Calculated properties

compound, system, theory, ¹³C Fermi contact term a [MHz], axial component b of the carbon-13 hyperfine tensor (A∥ = a + 2b) [MHz], atomic spin population (Voronoi partitioning) [electrons]
4H-carborundum, "nearest-neighbor V_C–Mg_Si pair, 4H polytype, charge +1, spin 1/2, on the hexagonal site of Si and the quasi-cubic site of C, about C1 symmetry, nucleus: C with 4 Si at 1.88 to 1.89 Å, 2.91 Å from the atom with the most spin, the 2nd highest in isotropic coupling's size of 3 such", PBEsol on HSE06 geometries, 8.14, 4.75, 0.044